compound; space group; case; method; result
trigonal SnSi₄C₃Ge₂; No. 156; -; GFN1-xTB (tight binding); average volume per atom 14.9 Å³ per atom
rutile TiO2; P42/mnm; +2% uniaxial strain along [100], other dimensions held; rigid-ion Morse (force field); "elastic strain energy 4.370 meV per atom; stress along the uniaxial loading direction (positive for tension) 6.549 GPa"